Simulation summary

With SCAN, we obtain for tetragonal AgRh2Ru (#123) a theoretical bandgap of 0.00 eV.
With HSE06, we obtain for zinc-blende CdS ([110] axis strained by +2%, remaining dimensions unchanged) a theoretical bandgap of 1.82 eV. Measurements on unstrained CdS (sphalerite, F-43m) find a band gap of 2.42 eV (298 K).